- tetragonal SnGa₂CdP₄ in No. 82: HSE calculated least direct gap 1.52 eV
- rhombohedral BiLa₆Se₇ in No. 146: r2SCAN, with independent particles film's extinction coefficient k at 193 nm 2.18, film's refractive index n at 193 nm 1.69, thickness for an optical density of 3 at 193 nm 49 nm
- monoclinic MgGeSe₃ in No. 6, bands: hse06, direction: fastest, kelvin: 300, field: 100, length: 50: ensemble Monte Carlo (on r2SCAN's valleys corrected by HSE06) (remark: with couplings borrowed from higher states) maximum drift velocity of electrons 1.16 10⁷ cm/s, field at which electrons reach 90% of their maximum velocity 80 kV/cm, fall of the electrons' velocity between the field of its maximum and twice that field 14 %, drift velocity of electrons at 100 kV/cm 1.13 10⁷ cm/s, mean energy of electrons at 100 kV/cm 0.144 eV, mean velocity of electrons over their first 50 nm at 100 kV/cm 1.18 10⁷ cm/s
- Ba2MgTaO6 in Fm-3m, (211) surface: r2SCAN+rVV10 work function 5.03 eV
- orthorhombic IrBiSe₃ in No. 62, temperature: 300: derived from AMSET without the carriers' screening of phonons (r2SCAN's bands fitted to HSE06's, with spin-orbit coupling), and from the phonons' Boltzmann equation (r2SCAN+rVV10) peak figure of merit with electrons at 600 K for the lattice scaled from 300 K 0.38
- tetragonal NiFe₂TaTi₂As₃ in No. 119: r²SCAN magnetic moment 0.00 μB per atom
- tetragonal GaInTe₅ in No. 82: r²SCAN formation energy -0.31 eV per atom
- orthorhombic WNb₂ThO₁₀ in No. 35: r2SCAN+rVV10 density 6.47 g/cm³, energy above competing phases 57 meV/atom, cohesive energy 7.05 eV/atom
- orthorhombic PtRhHf₂ in No. 63: Meep, on r2SCAN contrast of the mask's dense lines 92.9 %, mask's difference in best focus between two pitches 7.3 nm
- triclinic CuLuO₃ in No. 2: r2SCAN+U+rVV10 calculated Kane energy of the transition across the least direct gap 0.21 eV, calculated height of the onset of absorption above the band gap 0.23 eV
- monoclinic Sc₃Pr₂S₆ in No. 12: r²SCAN width of the clear window above the lowest plasmon 0.85 eV, width of the hyperbolic range of photon energy 0.00 eV, chroma C* 33, lightness L* 37, redness a* 31, yellowness b* -9
- orthorhombic Cd₂MgRbCsTe₄ in No. 55: r2SCAN+rVV10 calculated least direct gap 2.36 eV
- monoclinic Ra₂SiO₄ in No. 12: DD-RSH-CAM with spin-orbit coupling calculated excess of the least direct gap over the band gap by DD-RSH-CAM 0.18 eV
- tetragonal BeCu₂SiS₄ in No. 82, temperature: 300, mass of: Cu, mass: 7.0: Boltzmann equation in r2SCAN, with Cu's mass set to 7 mean lattice thermal conductivity at 300 K by the Boltzmann equation in r2SCAN, with one element's mass changed 42.98 W/(m K), lattice thermal conductivity in its best direction at 300 K by the Boltzmann equation in r2SCAN, with one element's mass changed 45.75 W/(m K), lattice thermal conductivity in its worst direction at 300 K by the Boltzmann equation in r2SCAN, with one element's mass changed 41.59 W/(m K), ratio of the best direction's lattice thermal conductivity to the worst's at 300 K by the Boltzmann equation in r2SCAN, with one element's mass changed 1.10, mean lattice thermal conductivity with one isotope of each element at 300 K by the Boltzmann equation in r2SCAN, with one element's mass changed 43.84 W/(m K), mean width of the phonons, as a share of their frequency, at 300 K by the Boltzmann equation in r2SCAN, with one element's mass changed 1.39 %
- monoclinic Zn₂Si₂SbAs₃ in No. 5: r²SCAN volume 22.9 Å³ per atom
- cubic Ag₃Mn in No. 221: r²SCAN lowest plasma frequency of any direction 6.37 eV, highest plasma frequency of any direction 6.37 eV, plasma frequency along a 6.37 eV, plasma frequency along b 6.37 eV, plasma frequency along c 6.37 eV, root-mean-square Fermi velocity 8.14 10⁵ m/s
- tetragonal AlGeTaO₆ in No. 102: r²SCAN volume 10.0 Å³ per atom
- HgZn2Te3 in Cc: r2SCAN+rVV10 density 6.57 g/cm³, energy above competing phases 4 meV/atom, cohesive energy 2.34 eV/atom
- orthorhombic W₂Na₃O₇ in No. 36, wavelength: 633, thickness: 10: GGA-PBEsol least plasma energy over polarisations 0.77 eV, ratio of the second-greatest to the greatest of the three principal plasma energies 0.99, width of the clear window above the lowest plasmon 1.75 eV, reflectance at 633 nm 6 %, plasmonic quality −ε1/ε2 at 633 nm 0.00, lightness L* 37
- SnGe4Si3 in I-42m: HSE magnetic moment 0.00 μB per atom
- tetragonal ZnSb₂O₄ in No. 135, (210) slab: r²SCAN surface energy 0.39 J/m²
- orthorhombic Zn₂AsI in No. 59: r2SCAN+rVV10 density 5.38 g/cm³, energy above competing phases 19 meV/atom, cohesive energy 2.34 eV/atom
- cubic HgTe in No. 216: r2SCAN+rVV10 (remark: only rough, in a semimetal) ratio of the second-greatest to the greatest of the three principal plasma energies 1
- tetragonal AlGa₃Au₃CuTe₈ in No. 81, temperature: 600, bands: hse06, carriers: holes, doping: 19: strained cells' stresses (r2SCAN+rVV10) longitudinal modulus, as AMSET was given it 87 GPa
- tetragonal Ir₂SrSb₂ in No. 129, (103) slab: r²SCAN surface energy 0.80 J/m²
- rhombohedral Fe₆TbGe₄ in No. 166, double counting: fixed, bands: r2scan, kelvin: 600: r2SCAN+DMFT at 600 K with a fixed double counting, paramagnetic, with an assumed rate for phonons resistivity at 600 K by DMFT 157 μΩ cm
- monoclinic Ru₂Ba₃O₁₀ in No. 8: r²SCAN formation energy -1.86 eV per atom
- calcite-type GaBO₃ in No. 167, temperature: 300: Boltzmann equation in r2SCAN mean lattice thermal conductivity at 300 K by the Boltzmann equation in r2SCAN 17.11 W/(m K), lattice thermal conductivity in r2SCAN at 300 K in the worst direction 16.9 W/(m K), ratio of the best direction's lattice thermal conductivity to the worst's at 300 K by the Boltzmann equation in r2SCAN 1.03, mean width of the phonons, as a share of their frequency, at 300 K by the Boltzmann equation in r2SCAN 1.09 %, share of the lattice thermal conductivity that is tunnelling between modes at 300 K by the Boltzmann equation in r2SCAN 2.10 %
- MgSn2As2S2 in R-3m: HSE06+D3 calculated band gap 1.60 eV
- MgAl2GeN4 in Pmn21: HSE calculated least direct gap 4.87 eV, calculated band gap with spin-orbit coupling 4.87 eV, density 3.90 g/cm³, energy above competing phases 6 meV/atom
- rhombohedral Al₃MnSi₂As₃Se in No. 160: HSE formation energy -0.51 eV per atom
- YCuO3 in Pnma: r2SCAN+U+rVV10 formation energy -2.30 eV per atom